* CH3C(O)CHC(CH2)O* → CH3CCHC(CH2)O* + O* step on the (001) face of Al/Cu-terminated η2-CuAl, indexed with b < c < a: RPBE//rev-vdW-DF2 (remark: not checked against measurements) energy of reaction with all species adsorbed separately 0.00 eV
* vitreous GeS2, reaction Ge-S + HCl → Ge-Cl + H-S of one molecule with one Ge-S bond, one scissile bond of 2.35 Å selected for a low-lying transition state, with 2 S around the target Ge and 2 Ge around the leaving S, whose other bond is at 83° to it: r2SCAN on r2SCAN+rVV10 geometries (remark: the same calculation in r2SCAN+rVV10 missed its lab check on reaction energies; a learned potential made the glass; the attacked bond doesn't fully break) ΔrE relative to the infinitely separated molecule and glass, negative if exoergic -0.47 eV